DFT results

r²SCAN+D3(BJ) predicts that Al substituting for Sn (site 1 of 2) in ZrSn3Se8 (P2/m) (1 in 9) has an energy of substitution of -0.37 eV. HSE12 predicts that As substituting for P in Nb5B2P (Fmmm) (1 in 4) has a near-Fermi-level density of states (DOS, window half-width ≈ 0.4 eV) of 0.187 states/eV per atom. r²SCAN+SOC gives the (010) surface plane of potassium hexafluorozirconate (K2ZrF6) (C2/c, monoclinic) (11.4 Å thick) an E_vac − E_CBM of 1.16 eV. r²SCAN+SOC predicts that a neutral Zn vacancy defect in Mg3Y3IrZn2 (P31m, trigonal) (supercell of 27 atoms) has a near-Fermi-level density of states (DOS, window half-width ≈ 0.4 eV) of 0.828 states/eV per atom.